crystal & symmetry & method & remark & energy of mixing from Ba2NiSbO6 and Sr2NiSbO6 in the Fm-3m structure [meV/atom] \\
\hline
BaSrNiSbO6 & F-43m & PET-OMAD-S (machine-learned potential) & doubtful: the cell and its end members may not have kept one structure & 7.407 \\